DFT results

DFT (PBEsol) run on isolated Cu adatom on Cu(100) with 0.25 ML of Zr substituted into the surface layer (remark: the same calculation in r2SCAN+rVV10 missed its lab check on metal adatoms; the adatom is metastable, as it's lower once it enters or rearranges the surface; the adatom is partly embedded, or the surface buckles under it; the added element's arrangement is assumed) finished: adsorption energy relative to the free atom (negative = bound) = -4.014 eV
RPBE run on isolated Cu adatom on Ta(110) with 25% Al in the top layer (remark: the same calculation in r2SCAN+rVV10 missed its lab check on metal adatoms; the added element's arrangement is assumed) finished: adsorption energy relative to the free atom (negative = bound) = -3.139 eV
RPBE run on isolated Cu adatom on W(110) with 25% Ru in the top layer (remark: the same calculation in r2SCAN+rVV10 missed its lab check on metal adatoms; the added element's arrangement is assumed) finished: adsorption energy relative to the free atom (negative = bound) = -3.040 eV
r²SCAN+rVV10 run on single Co adatom on one pseudomorphic layer of Rh grown on Ru(0001) (remark: this method missed its lab check on metal adatoms; the added element's arrangement is assumed) finished: adsorption energy relative to the free atom (negative = bound) = -3.735 eV